Calculated properties

* hydroxylated m-HfO2(-111) with 2.3 terminal OH, 2.3 bridging OH and 2.3 H2O per nm², surface O atom (bonded to O and 3 Hf; 2.5 Å below the adsorbate-free surface's top heavy atom; one of 2 alike) beside reacted XeF2 (split into Xe (with no bond to the surface) and 2 × F (on Hf)), adsorbed at an areal density of 0.76/nm²: PBEsol ΔSCF on r2SCAN+rVV10 geometries (remark: its lab check passed, but had no case like this; other products may be lower; less sure, as electrons probably drifted into a level that the hole pulls down) binding energy Eb of the oxygen 1s level with respect to the vacuum level of the surface without adsorbates (calibrated to one measured line) 537.16 eV, O 1s binding energy shift relative to the substrate peak 2.27 eV